Calculations on the aqueous cleavage of the Hf-O bond of Hf(OH)3-OSi(OH)3 (a cluster model of a silicate of Hf) by F⁻ (3 further explicit waters, etchant at 1 mol/L, a path on which the metal first binds the new group) with PBE0-D3(BJ)/SMD//B3LYP-D4 (remark: this method missed its lab check; includes the metal's uptake of water; the metal may hold too few waters; forms with a further bridge, which can be much lower, were left out) yield a Gibbs energy of the reactant complex relative to the separated reactants (25 °C) of -42.2 kJ/mol and a Gibbs energy of the first transition state relative to the separated reactants (Hf-F forms, 25 °C) of 0.5 kJ/mol.
With ωB97M-V/SMD//B3LYP-D4, we obtain for Si–Si hydrolysis of SiH(SiH3)F-SiH3 (silicon cluster model, aqueous, H3PO4-assisted) (3 additional explicit H₂O, etchant at 1 mol L⁻¹, associative reaction path) (remark: this method missed its lab check) a Gibbs energy of the reactant complex relative to the separated reactants (25 °C) of 10.5 kJ/mol, a Gibbs energy of the first transition state relative to the separated reactants (Si-O forms and H transfer, 25 °C) of 78.7 kJ/mol, a Gibbs energy of the first intermediate relative to the separated reactants (adduct, 25 °C) of 70.5 kJ/mol, a Gibbs energy of the second transition state relative to the separated reactants (Si-Si breaks, 25 °C) of 104.2 kJ/mol, a Gibbs energy of the second intermediate relative to the separated reactants (with the bond broken and a new group on the center, 25 °C) of 102.1 kJ/mol and a Gibbs energy of the product complex relative to the separated reactants (25 °C) of -76.8 kJ/mol.
Calculations on the aqueous cleavage of the Si-O bond of Si(OH)3-OAs(OH)2 (a cluster model of arsenic-doped oxide) by F⁻ with NH4⁺ (3 further explicit waters, etchant at 1 mol/L, its parts already together, associative path) with LC-ωPBE-D3(BJ)/SMD//B3LYP-D4 (remark: this method missed its lab check) yield a Gibbs energy of the reactant complex relative to the separated reactants (25 °C) of 7.1 kJ/mol, a Gibbs energy of the first transition state relative to the separated reactants (Si-F forms, 25 °C) of 40.3 kJ/mol, a Gibbs energy of the intermediate relative to the separated reactants (adduct, 25 °C) of 25.8 kJ/mol, a Gibbs energy of the second transition state relative to the separated reactants (Si-O breaks, 25 °C) of 51.8 kJ/mol and a Gibbs energy of the product complex relative to the separated reactants (25 °C) of 30.8 kJ/mol.
Calculations on the aqueous cleavage of the Si-Si bond of SiH2(NH2)-SiH3 (a cluster model of silicon-rich nitride) by F⁻ (3 further explicit waters, etchant at 1 mol/L, associative path) with DLPNO-CCSD(T)/CBS//B3LYP-D4 plus ωB97M-V/SMD solvation (remark: this method missed its lab check) yield a Gibbs energy of the reactant complex relative to the separated reactants (25 °C) of 33.8 kJ/mol, a Gibbs energy of the first transition state relative to the separated reactants (Si-F forms, 25 °C) of 52.1 kJ/mol, a Gibbs energy of the first intermediate relative to the separated reactants (adduct, 25 °C) of 39.3 kJ/mol, a Gibbs energy of the second transition state relative to the separated reactants (H transfer, 25 °C) of 59.5 kJ/mol, a Gibbs energy of the second intermediate relative to the separated reactants (adduct, 25 °C) of 41.5 kJ/mol and a Gibbs energy of the third transition state relative to the separated reactants (Si-O forms, 25 °C) of 78.3 kJ/mol.
With PBE0-D3(BJ)/SMD//B3LYP-D4, we obtain for Si–Ge bond cleavage in Si(GeH3)(SiH3)(OH)-GeH3 (a cluster model of SiGe) by F⁻ in aqueous solution (3 additional explicit H₂O, etchant at 1 mol L⁻¹, associative reaction path) (remark: this method missed its lab check) a Gibbs energy of the reactant complex relative to the separated reactants (25 °C) of 18.1 kJ/mol, a Gibbs energy of the first intermediate relative to the separated reactants (adduct, 25 °C) of 35.5 kJ/mol, a Gibbs energy of the second intermediate relative to the separated reactants (with the bond broken and a new group on the center, 25 °C) of 41.2 kJ/mol, a Gibbs energy of the third transition state relative to the separated reactants (H transfer, 25 °C) of 45.4 kJ/mol and a Gibbs energy of the product complex relative to the separated reactants (25 °C) of -23.5 kJ/mol.
Calculations on the aqueous oxidation of the Si-H bond of Si(OH)-H on an edge of a ten-atom cage cut from silicon and capped with H, as on a (100) face (a cluster model of silicon) by ClO⁻ (3 additional explicit water molecules, 1 M etchant, stepwise oxidation) with ωB97M-V/SMD//B3LYP-D4 (remark: this method missed its lab check) yield a Gibbs energy of the reactant complex relative to the separated reactants (25 °C) of 16.3 kJ/mol, a Gibbs energy of the first transition state relative to the separated reactants (Si-O forms, 25 °C) of 26.0 kJ/mol, a Gibbs energy of the intermediate relative to the separated reactants (adduct, 25 °C) of 22.4 kJ/mol, a Gibbs energy of the second transition state relative to the separated reactants (H-O forms, Si-H breaks and O-Cl breaks, 25 °C) of 65.4 kJ/mol and a Gibbs energy of the product complex relative to the separated reactants (25 °C) of -403.8 kJ/mol.
Calculations on the aqueous cleavage of the Si-O bond of Si(OSiH3)(OH)2-OH (a cluster model of SiO2) by two HF (3 further explicit waters, etchant at 1 mol/L, its parts already together, associative path) with LC-ωPBE-D3(BJ)/SMD//B3LYP-D4 (remark: this method missed its lab check) yield a Gibbs energy of the reactant complex relative to the separated reactants (25 °C) of 25.7 kJ/mol, a Gibbs energy of the first transition state relative to the separated reactants (Si-F forms and H transfer, 25 °C) of 62.3 kJ/mol, a Gibbs energy of the first intermediate relative to the separated reactants (adduct, 25 °C) of 42.8 kJ/mol, a Gibbs energy of the second transition state relative to the separated reactants (3 H transfers, 25 °C) of 45.6 kJ/mol, a Gibbs energy of the second intermediate relative to the separated reactants (adduct, 25 °C) of 22.5 kJ/mol and a Gibbs energy of the third intermediate relative to the separated reactants (adduct, 25 °C) of 28.8 kJ/mol.
Calculations on the aqueous oxidation of the Si-As bond of SiH2(OH)-AsH2 (a cluster model of arsenic-doped silicon) by H2O2 with NH3 (3 extra waters included explicitly, relative to the preassociated etchant at 1 M, multistep oxidation path) with PBE0-D3(BJ)/SMD//B3LYP-D4 (remark: this method missed its lab check) yield a Gibbs energy of the reactant complex relative to the separated reactants (25 °C) of 14.1 kJ/mol, a Gibbs energy of the first transition state relative to the separated reactants (Si-O forms and H transfer, 25 °C) of 45.7 kJ/mol, a Gibbs energy of the intermediate relative to the separated reactants (adduct, 25 °C) of 31.9 kJ/mol, a Gibbs energy of the second transition state relative to the separated reactants (As-O forms, Si-As breaks, O-O breaks and H transfer, 25 °C) of 45.6 kJ/mol and a Gibbs energy of the product complex relative to the separated reactants (25 °C) of -355.6 kJ/mol.
With PBE0-D3(BJ)/SMD//B3LYP-D4, we obtain for HF-mediated Ge–O bond cleavage in Ge(GeH3)3–OGeH3 in water, a cluster model of germanium's native oxide (3 additional explicit H₂O, etchant at 1 mol L⁻¹, associative reaction path) (remark: this method missed its lab check) a Gibbs energy of the reactant complex relative to the separated reactants (25 °C) of 10.9 kJ/mol, a Gibbs energy of the intermediate relative to the separated reactants (adduct, 25 °C) of 25.0 kJ/mol and a Gibbs energy of the product complex relative to the separated reactants (25 °C) of 18.3 kJ/mol.
Calculations on the Si–Si oxidation reaction between the HO2⁻ anion and the SiF3–SiH2OH molecular cluster model of silicon in water (3 additional explicit water molecules, 1 M etchant, stepwise oxidation) with PBE0-D3(BJ)/SMD//B3LYP-D4 (remark: this method missed its lab check) yield a Gibbs energy of the reactant complex relative to the separated reactants (25 °C) of -22.8 kJ/mol, a Gibbs energy of the first transition state relative to the separated reactants (Si-O forms and 3 H transfers, 25 °C) of -13.3 kJ/mol, a Gibbs energy of the intermediate relative to the separated reactants (adduct, 25 °C) of -56.3 kJ/mol, a Gibbs energy of the second transition state relative to the separated reactants (Si-O forms, Si-Si breaks, O-O breaks and 3 H transfers, 25 °C) of -36.5 kJ/mol and a Gibbs energy of the product complex relative to the separated reactants (25 °C) of -621.9 kJ/mol.
With LC-ωPBE-D3(BJ)/SMD//B3LYP-D4, we obtain for the aqueous cleavage of the Si-N bond of Si(NH2)2(OH)-NHSiH3 (a cluster model of silicon nitride) by HF2⁻ (1 further explicit water, etchant at 1 mol/L, associative path) (remark: this method missed its lab check; with so few waters the separated reactants lie too high, so the etchant seems too reactive) a Gibbs energy of the reactant complex relative to the separated reactants (25 °C) of 17.5 kJ/mol, a Gibbs energy of the first transition state relative to the separated reactants (Si-F forms, 25 °C) of 56.4 kJ/mol, a Gibbs energy of the first intermediate relative to the separated reactants (adduct, 25 °C) of -9.6 kJ/mol, a Gibbs energy of the second transition state relative to the separated reactants (H transfer, 25 °C) of 56.5 kJ/mol, a Gibbs energy of the second intermediate relative to the separated reactants (adduct, 25 °C) of 55.8 kJ/mol and a Gibbs energy of the third transition state relative to the separated reactants (H transfer, 25 °C) of 54.3 kJ/mol.
With ωB97M-V/C-PCM//B3LYP-D4, we obtain for the aqueous-phase reaction of HF2⁻ and NH4⁺ with the silicon cluster model SiH(OH)2-SiH3 that breaks the Si–Si bond (associative mechanism, 3 additional explicit waters, preformed etchant complex at 1 mol/L) (remark: this method missed its lab check) a Gibbs energy of the reactant complex relative to the separated reactants (25 °C) of 15.0 kJ/mol, a Gibbs energy of the first transition state relative to the separated reactants (Si-F forms, 25 °C) of 47.9 kJ/mol, a Gibbs energy of the first intermediate relative to the separated reactants (adduct, 25 °C) of 36.8 kJ/mol, a Gibbs energy of the second transition state relative to the separated reactants (Si-Si breaks, 25 °C) of 56.9 kJ/mol, a Gibbs energy of the second intermediate relative to the separated reactants (with the bond broken and a new group on the center, 25 °C) of 39.7 kJ/mol and a Gibbs energy of the product complex relative to the separated reactants (25 °C) of -112.7 kJ/mol.